Calculated properties

compound, symmetry, system, theory, remark, result
MoRuGe(100) surface, F4̄3m, -, r²SCAN+rVV10, -, surface energy 2.80 J m-2
MgNi2O4, I41/amd, -, r²SCAN+U, -, density 4.90 g/cc; signed distance to the hull of all other phases (positive above) 37 meV per atom
La₂AcTa₃O₁₂, Cmc2₁, -, r2SCAN meta-GGA, -, B0 141 GPa
TiVSiO₆, P4₂nm, -, r²SCAN+U, -, shear elastic modulus 145 GPa; modulus of elasticity 367 GPa
spinel Li₂NiGe₃O₈, -, -, r²SCAN+U, without scattering by spins, "BTE-calculated LTC along the a axis at 300 K using r2SCAN+U 14.94 W/mK; b-axis κL at 300 K from the phonon BTE with r2SCAN+U 14.94 W/mK; c-axis lattice thermal conductivity at 300 K from the Boltzmann transport equation with r2SCAN+U 14.94 W/mK; lattice thermal conductivity along the most conductive direction at 300 K (BTE, r2SCAN+U) 14.94 W/mK; κl,avg (300 K, isotopically pure, BTE, r²SCAN+U) 15.26 W/mK"
monoclinic Cu₂GeS₃, Cc, -, phonons at Γ and the response to a field (r²SCAN), -, AMSET input static dielectric constant ε0 13.9; effective polar phonon frequency in energy units 37 meV
Na₁₆Tl₄GeTe₁₂, I23, -, HSE06 hybrid DFT, -, magnetic moment 0.00 μB/atom
Sc3RuN, Pm-3m, (110) surface, r2SCAN meta-GGA, -, surface energy 1.29 J m-2
SrScHf₄Pt₄Cu₂Sn₅Sb, P3m1, -, r2SCAN meta-GGA, -, formation enthalpy -0.92 eV per atom
Bi₂Se₂S, Pnma, -, "Meep, on r²SCAN with the gap of HSE06", -, wire-grid polarisation extinction ratio for 365 nm light 51.2 dB; wire-grid polarizer transmittance at 365 nm 57 %
ScSiS3, R-3, -, r²SCAN+rVV10, -, formation enthalpy -1.41 eV per atom
Y₄Al₂O, I4/mmm, -, r2SCAN meta-GGA, -, "ρ(300 K) for 8 nm × 8 nm wire (r2SCAN, SOC-corrected where applicable) 146.3 μΩ cm; τ_Drude(300 K) 17.0 fs; Ziman resistivity ρe-ph at T = 77 K (r²SCAN plus SOC correction, if any) 20.05 μΩ cm; intraband plasma energy at the r2SCAN level 1.60 eV; temperature coefficient of the phonon-limited resistivity at 300 K (r2SCAN, with any spin-orbit correction) 0.358 % per K; maximum-to-minimum directional resistivity ratio from r2SCAN with any spin-orbit coupling correction 1.54"
YWN₃, C2/c, -, HSE06 hybrid DFT, -, magnetic moment 0.00 μB/atom
YZr₂N₃, I4/mmm, -, r2SCAN meta-GGA, -, density 6.75 g/cc; signed distance to the hull of all other phases (positive above) 48 meV per atom; cohesive energy per atom 6.90 eV per atom; density of states at the Fermi level 0.25 per eV per atom
Ti2Ta3C4O, R-3m, -, r2SCAN meta-GGA, -, shear elastic modulus 178 GPa; modulus of elasticity 443 GPa
TaIrAl(130) surface, Cmcm, -, r2SCAN meta-GGA, -, surface energy 2.22 J m-2
PbGe₃O₈, Cmmm, -, r2SCAN meta-GGA, -, B0 216 GPa
Cu₃Ge, P6₃/mmc, -, r2SCAN meta-GGA, -, density 8.86 g/cc; signed distance to the hull of all other phases (positive above) 14 meV per atom; cohesive energy per atom 3.87 eV per atom; density of states at the Fermi level 0.25 per eV per atom
HfBeSi, P63/mmc, -, r²SCAN+rVV10, -, shear elastic modulus 129 GPa; modulus of elasticity 303 GPa
Sr₃LaBi₃, R3c, temperature: 300, r²SCAN+rVV10, -, c-axis lattice thermal conductivity at 300 K from the Boltzmann transport equation with r2SCAN 1.46 W/mK
Ba₂PtIrO₆, P3̄m1, -, GGA-PBEsol, -, V/N 14.9 A^3/atom
ScHf₂N₃, P6₃mc, spin-orbit: if heavy, "the bands' velocities (r²SCAN, with PBEsol's spin-orbit correction)", -, "unscreened free-carrier plasma energy (r2SCAN meta-GGA, any SOC correction included) 3.08 eV"
Y₂SbTe₄, Cmcm, -, optB86b-vdW, -, density 6.64 g/cc; signed distance to the hull of all other phases (positive above) 20 meV per atom; density of states at the Fermi level 0.22 per eV per atom
Hf5AlSi2, I4/mcm, -, r2SCAN meta-GGA, -, calculated energy band gap 0.00 eV
YBiAl₂O₆(011̄2) surface, R3, -, r2SCAN meta-GGA, -, surface energy 1.37 J m-2
Sc7As4Te3, R-3m, (01-12) surface, GGA-PBEsol, -, work function 3.74 eV
HgSnSe₃, C222, -, r²SCAN+rVV10, -, V/N 30.0 A^3/atom
Ca₅Tm₁₀H₄O₁₀F₁₆, P3̄m1, -, HSE06 hybrid DFT, 4f levels left out, calculated energy band gap 5.00 eV
La₂ScO₃, Immm, -, GGA-PBEsol, -, magnetic moment 0.00 μB/atom
ordered BeTe₀.₅Se₀.₅, I4̄2d, temperature: 300, r²SCAN+rVV10, -, "r2SCAN Boltzmann-transport lattice thermal conductivity κl along the best-conducting direction at 300 K 44.75 W/mK; isotopically pure average lattice thermal conductivity at 300 K (r2SCAN, BTE) 70.39 W/mK; r2SCAN BTE 4ph share of heat-carrying phonon scattering at T = 300 K 6.1 %; phonon mean free path at which the normalized cumulative κL reaches 0.5 (BTE with r2SCAN, T = 300 K) 161.5 nm; a-axis lattice thermal conductivity at 300 K (r2SCAN, phonon BTE) 44.20 W/mK; κph(300 K) parallel to b from the Peierls–Boltzmann equation at the r²SCAN level 44.20 W/mK"
BSF, P6₃mc, -, r²SCAN+rVV10, -, V/N 13.6 A^3/atom
Na₂W₂O₇, Cmc2₁, -, r2SCAN meta-GGA, -, B0 88 GPa